a Si dangling bond (backed by three O) near the interface of SiO2 on Si(111) (model 2), 1.2 Å into the amorphous SiO2 from interface 1
functional: DFT-HSE06
remark: one site in one model; shallow levels aren't counted
equilibrium charge state at E_F = E_VBM of Si: 1 e
thermodynamically stable charge state for E_F at the Si CBM: 0.00 e

interstitial H near the interface of Si4O5N2 on Si(001), 0.4 Å into the Si from interface 2, bonded to 1 Si at charge +1, bonded to 1 Si at charge -1
functional: HISS
remark: one site in one model; shallow levels aren't counted
equilibrium charge state at E_F = E_VBM of Si: 1 e
thermodynamically stable charge state for E_F at the Si CBM: -1 e

trivalent Si center back-bonded to two Si atoms and one O atom near the Si(001)/HfSiO₄ interface, 0.6 Å from the bottom HfSiO₄/Si(001) interface (interface 2), on the Si side
functional: HISS
remark: one site in one model; shallow levels aren't counted
equilibrium charge state at E_F = E_VBM of Si: 1 e
thermodynamically stable charge state for E_F at the Si CBM: 0.00 e